Q: What does LAK on r²SCAN geometries give for an O atom (of a hydroxyl; neighbours Zn at 2.06 Å (which has 4 O), Ga at 2.07 Å (6 O), In at 2.50 Å (4 O); H at 0.971 Å; 0.97 Å from the defect) at interstitial H (charge -1; as a hydroxyl; nearest metals Ga at 2.4 Å, Zn at 2.5 Å, In at 2.6 Å, Zn at 2.8 Å and Zn at 2.8 Å) in non-crystalline In–Ga–Zn oxide with [In]:[Ga]:[Zn] = 1:3:2 (remark: such values missed their lab check; a learned potential made the glass; metals trap two of the electrons, and in HSE06 such forms are almost never as stable as charge +1)?
A: The ¹⁷O quadrupole coupling constant (C_Q) is -6.57 MHz and the asymmetry η_Q of the quadrupole coupling tensor is 0.51.